Simulation summary

A surface Zn atom (bonded to 3 O, and to N of the adsorbate; 1.6 Å below the adsorbate-free surface's top heavy atom; one of 2 alike) beside intact adsorbed N2H4 on bare amorphous InGaZnO4 (coverage 0.86 per nm²) was studied in HSE06 ΔSCF on r2SCAN+rVV10 geometries (remark: its lab check passed, but had no case like this; one small patch, and a learned potential made the glass; its calibration, in a metal, may not carry over), where its Zn 2p3/2 core ionization energy (relative to the vacuum level of the surface with no adsorbate, calibrated using one experimental peak) equals 1027.71 eV.
A surface Zn atom (bonded to 3 O, and to O of the adsorbate; 1.4 Å below the adsorbate-free surface's top heavy atom) beside the adsorbed product of the step O-H* + MoO2Cl2 → O-MoO2Cl* + HCl on hydroxylated wurtzite ZnO(0001), with 5.6 bridging OH per nm² (coverage 0.92 per nm²) was studied in HSE06 ΔSCF on r2SCAN+rVV10 geometries (remark: its lab check passed, but had no case like this; the slab has an unscreened polarization field; the slab's own field lowers the top's lines by roughly 0.2 eV against the substrate's; its calibration, in a metal, may not carry over; the product may have lower forms), where its Zn 2p3/2 core ionization energy (relative to the vacuum level of the surface with no adsorbate, calibrated using one experimental peak) equals 1024.40 eV.
The mean line of the regular Zn atoms inside the amorphous InGaZnO4 in a stack of a-SiO2 on a-InGaZnO4 (model 2) was studied in HSE06 ΔSCF (remark: one small model of the interface), where its Zn 2p3/2 binding energy relative to the valence band maximum of amorphous InGaZnO4, calibrated to one measured peak equals 1018.98 eV.
A Zn atom (bonded to 3 Ru of the surface) of the adsorbed product of the step ZnEt* → Zn* + Et* (earlier: ZnEt2 dissociates at its bond to Et) on bare Ru(0001) surface (coverage 0.99 per nm²) was studied in PBEsol ΔSCF on r2SCAN+rVV10 geometries (remark: its lab check passed, but had no case like this; its calibration, in a metal, may not carry over; the product may have lower forms), where its binding energy of the Zn 2p3/2 photoemission line (zero at the Fermi level, calibrated using one measured line) equals 1021.22 eV.
A Zn atom (in ClZn; bonded to Cl, and to 3 Cu of the surface) of reacted ZnCl2 (split into ClZn (on Cu) and Cl (on Cu)) on bare Cu(111) surface (coverage 1.14 per nm²) was studied in RPBE ΔSCF on r2SCAN+rVV10 geometries (remark: its lab check passed, but had no case like this; its calibration, in a metal, may not carry over; other products may be lower), where its binding energy of the Zn 2p3/2 photoemission line (zero at the Fermi level, calibrated using one measured line) equals 1021.42 eV.
Within HSE06 ΔSCF on r2SCAN+rVV10 geometries, a Zn atom (in C2H7HfO3Zn; bonded to 2 O and C) of the adsorbed product of the step Hf-O-H* + ZnEt2 → Hf-O-ZnEt* + C2H6 (earlier: HfCl4 binds at O-H and loses Cl as HCl, then H2O replaces the grafted group's Cl with OH, releasing HCl (three times)) on α-cristobalite SiO2(101) with 4.9 single silanols per nm² (coverage 0.61 per nm²) (remark: its lab check passed, but had no case like this; its calibration, in a metal, may not carry over; the product may have lower forms) is found to have a Zn 2p3/2 core ionization energy (relative to the vacuum level of the surface with no adsorbate, calibrated using one experimental peak) of 1028.18 eV.
A Zn atom (in CH3Zn; bonded to C, and to 2 Ru of the surface) of reacted ZnMe2 (split into CH3Zn (on Ru) and CH3 (on Al and Ru)) on bare, unpassivated (110) RuAl (coverage 1.00 per nm²) was studied in RPBE ΔSCF on r2SCAN+rVV10 geometries (remark: its lab check passed, but had no case like this; its calibration, in a metal, may not carry over; other products may be lower), where its binding energy of the Zn 2p3/2 photoemission line (zero at the Fermi level, calibrated using one measured line) equals 1020.89 eV.